According to r2SCAN+D3(BJ), Be<sub>3</sub>La<sub>2</sub>P<sub>4</sub> in No. 187 has a volume of 22.0 Å³ per atom.
At the r2SCAN meta-GGA level, PdAu3Sn in P3m1 shows a volume of 19.7 Å³ per atom.
According to PET-MAD-S 1.6 (machine-learned potential), MnVP<sub>2</sub> in No. 31 has a volume of 12.2 Å³ per atom.
At the MACE-MPA-0 (machine-learned potential) level, WCoPtNi in Pmmm (+0.8% biaxial strain in the (001) plane) shows a volume of 13.3 Å³ per atom.